- BaF2 [P-62m]: optB88-vdW energy relative to the fluorite structure -6.610 meV/atom